Computed values

According to TASK, Al on Zn's site near the interface of amorphous Al2O3 on ZnO(11-20) (2.3 Å into the ZnO from interface 1) (remark: one site in one model; shallow levels aren't counted) has a charge state with the lowest formation energy at every Fermi level in the ZnO gap of 1 e.